{"compound": "Ge₂Sn(0 0 1) surface", "space_group": "I4₁/amd, No. 141", "system": "4.5-Å-thick slab passivated with hydrogen", "method": "r2SCAN", "surface energy relative to the bulk and H2 molecules [J/m²]": 0.473}